Calculated properties

According to SevenNet-0 (machine-learned potential), N_O (next to 2 Al and 1 Pt) in AlPtO4 (I41md) (1 out of 16) has a substitutional energy of 4.09 eV.
According to SevenNet-l3i5 (machine-learned potential), vanadium on the cadmium site in Cd2GeAs4 (Pnma) (1 out of 8) has a substitutional energy of 0.60 eV.
At the r2SCAN+D3(BJ) level, a sheet of CaBiBS4 (C2/m) (1 layer) shows a CBM effective mass of 0.39 m0.
At the hybrid DFT (HSE06) level, the (001) surface plane of Bi2In3Ca (C2/c) (slab thickness = 8.9 Å) (remark: doubtful: it includes the strain energy of another functional's geometry) shows a specific surface energy of 0.26 J m⁻².